C2 Ta1 Zr3 (C2/m) was studied in HSEsol+SOC, where its calculated band gap E_g equals 0.00 eV.

ordered Ba₀.₅Sr₀.₅Co₂O₄ (P-3) (-1.5% [0001] uniaxial strain) was studied in HSE06, where its net spin moment equals 0.29 Bohr magnetons per atom.